compound	symmetry	method	bulk modulus [GPa]	lab value
Lu2NaSe3	P63/mmc, #194	r2SCAN	54	-
PbZr2B2	P-6m2, #187	PBEsol	150	-
NiTe	P4/nmm	PBEsol	52	NiTe (P63/mmc): bulk modulus = 103 GPa
In5IrSm3	P321, #150	r2SCAN	69	-
RuAl3O6	C2, #5	r2SCAN	258	-
As2S11	P1, #1	r2SCAN+D4	11	-
perovskite-type YRh3B	Pm-3m	r2SCAN	193	-
CrIn16GdAs6Se36	P1, #1	r2SCAN+rVV10	27	-
Mn2Ca5O8	Immm, #71	r2SCAN+U	120	-
SnAl2MgN4	I-4, #82	r2SCAN	172	-
IrOs2W	Cmcm, #63	r2SCAN	391	-
GaRhV2O8	C2/m	r2SCAN+U	110	-
IrHoGe	Pnma, #62	r2SCAN	150	-
Mg3Ba5Na2H18	R-3, #148	r2SCAN	33	-
NaNi2Pt4Au3	R-3m	r2SCAN	155	-
LiAgP2S6	C2/m	r2SCAN+rVV10	26	-
BaO3	P-421m, #113	r2SCAN+rVV10	76	-
MgV2O6	Pbcn	r2SCAN+U	65	-
MnNi2	I41/amd	r2SCAN	174	-
AlRhF6	Imma	r2SCAN	60	-
Ta6MgSe3	I4/mmm, #139	r2SCAN+rVV10	80	-
Ba6CaZrB6O18	R-3, #148	r2SCAN+rVV10	81	-
Ga2Cu2Li4Cs4Se5S3	C2, #5	r2SCAN	28	-
TiTl4O4	P42/n, #86	r2SCAN+rVV10	22	-